First-principles data

Q: What does r2SCAN+rVV10 give for the V-Ga-Al compound VGaAl2 (I4/mmm)?
A: The E_f is -0.23 eV atom⁻¹.

Task: estimate the HSEsol result for the praseodymium zinc oxide Pr2ZnO4 (P42/ncm).
Answer: E_f -2.86 eV atom⁻¹

Q: What does r2SCAN+rVV10 give for the lanthanum zinc antimonide La4Zn3Sb8 (I-42m)?
A: The E_f is -0.89 eV atom⁻¹.

Task: estimate the r2SCAN+U result for the strontium cobalt molybdenum oxide Sr12CoMo11O48 (C2).
Answer: E_f -2.56 eV atom⁻¹

Q: What does r²SCAN give for the Mn-Fe-Co compound MnFeCo2 (Fm-3m)?
A: The E_f is -0.20 eV atom⁻¹.

Q: What does r2SCAN+rVV10 give for Ba2CaCu2Si2 (R-3m) (no spin)?
A: The E_f is -0.36 eV atom⁻¹.

Task: estimate the r²SCAN result for the barium titanium oxide BaTi6O13 (P-1).
Answer: E_f -3.36 eV atom⁻¹

Task: estimate the r²SCAN result for Ti5Re3Ru (I4mm).
Answer: E_f -0.48 eV atom⁻¹

Q: What does r2SCAN+rVV10 give for the silver beryllium indium telluride AgBe2InTe4 (I-4)?
A: The E_f is -0.37 eV atom⁻¹.

Task: estimate the r2SCAN+rVV10 result for AcBiO2Te (Cmcm).
Answer: E_f -2.18 eV atom⁻¹

Task: estimate the r2SCAN+rVV10 result for the calcium lead magnesium telluride CaPbMgTe3 (P3m1).
Answer: E_f -1.11 eV atom⁻¹

Q: What does r²SCAN give for Na2Li9Ti19WB48 (P6/mmm)?
A: The E_f is -0.86 eV atom⁻¹.

Q: What does r²SCAN give for triclinic CuWO4 (P-1)?
A: The E_f is -1.79 eV atom⁻¹.
Experimentally, CuWO4 (P-1) has a formation enthalpy of -1105 kJ/mol, or -1.9088 eV/atom (298 K).

Task: estimate the r²SCAN result for Ir3BeGa2 (P4mm).
Answer: E_f -0.51 eV atom⁻¹

Task: estimate the r²SCAN result for the niobium carbide Nb9C8 (P63/mcm).
Answer: E_f -0.65 eV atom⁻¹

Task: estimate the r2SCAN+rVV10 result for the barium mercury telluride Ba13Hg2Te13 (I4/mmm).
Answer: E_f -1.94 eV atom⁻¹

Task: estimate the r²SCAN result for the zirconium molybdenum oxide ZrMo2O6 (P21/c).
Answer: E_f -2.61 eV atom⁻¹

Task: estimate the r²SCAN result for Ba6Ti3Te2O18 (Imm2).
Answer: E_f -2.78 eV atom⁻¹

Task: estimate the r²SCAN result for SeS (P3221).
Answer: E_f 0.05 eV atom⁻¹

Q: What does r²SCAN give for Th2Te3F2 (R3m)?
A: The E_f is -2.49 eV atom⁻¹.

Q: What does r²SCAN give for RbLaIr4Ge2Si2 (P4/mmm)?
A: The E_f is -0.74 eV atom⁻¹.

Task: estimate the r2SCAN+rVV10 result for Ba2CaB2N4 (P21/c).
Answer: E_f -1.33 eV atom⁻¹

Q: What does r2SCAN+U give for KMo2(PO4)3 (C2)?
A: The E_f is -2.39 eV atom⁻¹.

Q: What does r²SCAN give for the Zr-Co-Ga compound Zr4CoGa (P4/mcc)?
A: The E_f is -0.32 eV atom⁻¹.